Simulation summary

Calculations on MoBr4 adsorbed on Si-terminated tetragonal MoSi2(112) precovered with 6.5 CH3 per nm² (1.24 nm² cell) with r2SCAN+rVV10//rev-vdW-DF2 (remark: the layer has a lower arrangement that the search missed; may include a further rebuilding of the surface; a rough estimate, and no saddle; the path's top lies elsewhere) yield an energy required to push the molecule through the adsorbed layer, relative to the gas of 0.25 eV.